Simulation summary

r²SCAN run on W3Mo (Pm-3m, No. 221) finished: formation energy from the elements = 0.54 eV atom⁻¹